Calculated properties

Task: estimate the r²SCAN-D4//ωB97X-D3(BJ) result for the gas-phase dissociative ionization e⁻ + Ir(thd)(CO)2 → Ir(thd)(CO)⁺ + CO + 2 e⁻ (thd: 2,2,6,6-tetramethyl-3,5-heptanedionato) (remark: not checked against measurements; includes a large, rough spin-orbit shift).
Answer: thermochemical threshold at 0 K 10.52 eV

Task: estimate the B2GP-PLYP-D3(BJ)//ωB97X-D3(BJ) result for the electron-impact fragmentation of HfH₂Cl₂ gas into the cation HfH₂Cl⁺ and the atomic anion Cl⁻ (remark: not checked against measurements).
Answer: thermochemical threshold at 0 K 9.44 eV

Task: estimate the ωB97M-V//ωB97X-D3(BJ) result for the gas-phase ion-pair formation e⁻ + TiMeF → TiMe⁺ + F⁻ + e⁻ (remark: not checked against measurements).
Answer: thermochemical threshold at 0 K 9.32 eV

Task: estimate the B2GP-PLYP-D3(BJ)//ωB97X-D3(BJ) result for the gas-phase dissociative electron attachment e⁻ + ZnEt(NiPr2) → ZnEt⁻ + NiPr2 (remark: not checked against measurements).
Answer: thermochemical threshold at 0 K 2.37 eV